Calculations on a vacancy of N next to interstitial H in BN (space group F-43m) (charge +1, nearly C3v symmetry) with RPBE at r2SCAN's lattice yield a bond length H-B (at the defect) of 1.226 Å.